Simulation summary

Compound  Space group  Functional  Remark  ΔE<sub>f</sub> [eV per atom]
Sc<sub>4</sub>O  Cmce, #64  MACE-MPA-0 (machine-learned potential)  -  -1.23
Mn4Pd5Ag  P4/mmm  PET-OMat-S (machine-learned potential)  not the ground state  -0.21
In<sub>2</sub>Ba<sub>3</sub>As<sub>3</sub>P  Cm, #8  SG4  doubtful: it includes the strain energy of another functional's geometry  -0.77
Hf4Si3Ge  Pm-3m  MS2  doubtful: it includes the strain energy of another functional's geometry  -0.49
TiBr<sub>2</sub>Cl  Ama2, #40  PET-OMat-S (machine-learned potential)  doubtful: it includes the strain energy of another functional's geometry  -1.54
RhBaB  P4/nmm, #129  LDA  doubtful: it includes the strain energy of another functional's geometry  -0.37
Zn4SeSTe2  I-4  PBEsol  -  -0.55
Be2Ag4SiGeTe8  Amm2  BEEF-vdW  -  -0.07
Al<sub>4</sub>FeMn  P4/mmm, #123  PBEsol  -  -0.31
ordered Ga<sub>0.4</sub>Al<sub>0.6</sub>P<sub>0.2</sub>As<sub>0.8</sub>  R3m, #160  r2SCAN+rVV10  -  -0.55
Co<sub>5</sub>Ir  P-62m, #189  r2SCAN  -  -0.01
ordered Ba<sub>0.5</sub>Sr<sub>0.5</sub>CuGe<sub>3</sub>  Amm2, #38  LDA  -  -0.41
MgLa2SiO6  I4/m  PBEsol  -  -3.28
Ag<sub>2</sub>Au<sub>2</sub>Sr  I4/mmm, #139  SevenNet-l3i5 (machine-learned potential)  -  -0.41
NiPt<sub>2</sub>Co<sub>3</sub>Si<sub>3</sub>  P3m1, #156  HSE06  doubtful: it includes the strain energy of another functional's geometry  -0.33
RbLiMoO4  P63  LDA  doubtful: it includes the strain energy of another functional's geometry  -2.40